First-principles data

[HSEsol] triclinic Au3GeSb (P-1, no. 2), (010)-oriented surface, film 12.4 angstroms in thickness: E_vac − EF = 4.78 eV
[r²SCAN] tetragonal Ti3Pd2 (P4/mmm, no. 123), (101)-oriented surface, film 11.2 angstroms in thickness (remark: doubtful): E_vac − EF = 4.06 eV
[DFT-LDA] AgCuSb (I4/mmm), (001) surface, 12.6 Å film: E_vac − EF = 4.43 eV
[GGA-PBEsol] Nb4V2Mo3 (P-3m1), (10-10) surface, 7.8 Å film: E_vac − EF = 3.92 eV
[GGA-PBEsol] Ru2Ni3Al5 (Cmmm), (100) surface, 6.1 Å film: E_vac − EF = 4.86 eV
[GGA-PBEsol] tetragonal CaCo2BP (I4mm, no. 107), (100)-oriented surface, film 5.4 angstroms in thickness: E_vac − EF = 4.10 eV
[r2SCAN+rVV10] UB12 (Fm-3m), (001) surface, 3.7 Å film: E_vac − EF = 5.07 eV; vs observed: UB12 (Fm-3m): work function = 2.96 eV (298 K)
[HSE12s] tetragonal MgSc4Al5 (P4/mmm, no. 123), (110)-oriented surface, film 6.7 angstroms in thickness: E_vac − EF = 3.98 eV